First-principles data

GeVAsO6 (#149)
functional: r²SCAN
theoretical density: 4.923 g/cm3
average distance from each atom to its closest neighbor: 1.890 Å
length of lattice vector a: 4.919 Å
length of lattice vector c: 4.739 Å
average Ge-site bond length (6 nearest neighbors): 2.284 Å

HfZrB4 (#191)
functional: r²SCAN
theoretical density: 8.600 g/cm3
average distance from each atom to its closest neighbor: 2.056 Å
length of lattice vector a: 3.150 Å
length of lattice vector c: 7.032 Å
average Zr-site bond length (12 nearest neighbors): 2.551 Å

CsCl-type RhAl, +2% uniaxial strain along [110]
functional: r²SCAN
theoretical density: 8.089 g/cm3
average distance from each atom to its closest neighbor: 2.566 Å
minimum first-shell coordination distance d_min of Rh: 2.566 Å
first-shell Rh bond distance (max.): 2.609 Å
average transverse strain: -0.502 %
expt.: unstrained RhAl (Pm-3m): density = 8.1 g/cm³ (X-ray)

Se4I4BrCl3 (P1)
functional: r²SCAN+D3(BJ)
theoretical density: 3.797 g/cm3
average distance from each atom to its closest neighbor: 2.474 Å
length of lattice vector a: 8.042 Å
unit-cell edge length b: 8.282 Å
length of lattice vector c: 8.493 Å
mean shortest distance from Cl to any other atom: 2.392 Å

Zn2SSe (#122)
functional: r²SCAN
theoretical density: 4.760 g/cm3
average distance from each atom to its closest neighbor: 2.368 Å
length of lattice vector a: 5.527 Å
length of lattice vector c: 11.04 Å
average distance d_avg from Zn to the 4 nearest atoms: 2.394 Å

Zr2NbRuN4 (#25)
functional: r²SCAN
theoretical density: 7.713 g/cm3
average distance from each atom to its closest neighbor: 2.174 Å
length of lattice vector a: 3.087 Å
unit-cell edge length b: 5.441 Å
length of lattice vector c: 5.543 Å
average Ru-site bond length (6 nearest neighbors): 2.323 Å

SiSb2S4 (#166)
functional: r²SCAN+rVV10
theoretical density: 4.252 g/cm3
average distance from each atom to its closest neighbor: 2.638 Å
length of lattice vector a: 3.820 Å
length of lattice vector c: 37.07 Å
mean distance between the S site and its first-shell neighbors: 2.722 Å

SrPdAlSi2 (#119)
functional: r²SCAN
theoretical density: 4.938 g/cm3
average distance from each atom to its closest neighbor: 2.632 Å
length of lattice vector a: 4.199 Å
length of lattice vector c: 10.57 Å
average Sr-site bond length (16 nearest neighbors): 3.293 Å

TiAgZn (P-6m2)
functional: r²SCAN
theoretical density: 7.719 g/cm3
average distance from each atom to its closest neighbor: 2.636 Å
length of lattice vector a: 4.488 Å
length of lattice vector c: 2.727 Å
average Ti-site bond length (14 nearest neighbors): 2.899 Å

Al (#223)
functional: r²SCAN
theoretical density: 2.755 g/cm3
average distance from each atom to its closest neighbor: 2.608 Å
length of lattice vector a: 5.067 Å
mean distance between the Al site and its first-shell neighbors: 2.920 Å
expt.: Al (Fm-3m): density = 2.7 g/cm³ (cast)

SnZnS2 (#166)
functional: r²SCAN
theoretical density: 5.098 g/cm3
average distance from each atom to its closest neighbor: 2.662 Å
length of lattice vector a: 3.834 Å
length of lattice vector c: 19.06 Å
average Zn-site bond length (12 nearest neighbors): 3.213 Å

Na5Al2 (R-3m)
functional: r²SCAN
theoretical density: 1.495 g/cm3
average distance from each atom to its closest neighbor: 3.001 Å
length of lattice vector a: 5.439 Å
length of lattice vector c: 21.96 Å
average Al-site bond length (14 nearest neighbors): 3.468 Å

NbTaWMo (#35)
functional: r²SCAN
theoretical density: 13.75 g/cm3
average distance from each atom to its closest neighbor: 2.760 Å
length of lattice vector a: 3.217 Å
unit-cell edge length b: 4.614 Å
length of lattice vector c: 9.011 Å
average Nb-site bond length (14 nearest neighbors): 2.978 Å
expt.: NbTaWMo (bcc, Im-3m): density = 13.7 g/cm³

Ca2MgS3 (Cc)
functional: r²SCAN
theoretical density: 1.987 g/cm3
average distance from each atom to its closest neighbor: 2.546 Å
length of lattice vector a: 7.392 Å
unit-cell edge length b: 13.02 Å
length of lattice vector c: 7.320 Å
conventional unit cell angle β: 107.8 deg

Nb3Cu (Cmmm)
functional: r²SCAN
theoretical density: 8.628 g/cm3
average distance from each atom to its closest neighbor: 2.708 Å
length of lattice vector a: 3.453 Å
unit-cell edge length b: 4.263 Å
length of lattice vector c: 8.950 Å
average Nb-site bond length (14 nearest neighbors): 2.993 Å

Ti4Nb3 (#166)
functional: r²SCAN
theoretical density: 6.386 g/cm3
average distance from each atom to its closest neighbor: 2.555 Å
length of lattice vector a: 4.828 Å
length of lattice vector c: 18.17 Å
average Ti-site bond length (8 nearest neighbors): 2.848 Å